Simulation summary

At the HSE06 hybrid DFT level, HfTiPtSe6 (space group P3m1) shows a computed band gap of 0.00 eV.